First-principles data

formula  symmetry  functional  K0 [GPa]
C6Si5Sn  P3m1, No. 156  GGA-PBEsol  202